Calculated properties

Hf5Ru8In5 (Cmmm, orthorhombic) / DFT-r2SCAN / E_compound − E_competing phases: 68 meV/atom / total DOS at the Fermi energy: 0.23 per eV per atom
NdSiC6 (P6/mmm, hexagonal) / r²SCAN+rVV10 / theoretical density: 4.30 g/cm3 / E_compound − E_competing phases: 25 meV/atom / total DOS at the Fermi energy: 0.25 per eV per atom
Th2Pd6Be (Fm-3m, cubic) / DFT-r2SCAN / heat of formation: -0.78 eV per atom
TaNbIr (Cmmm, orthorhombic) / DFT-r2SCAN / volume per atom: 16.7 Å³ per atom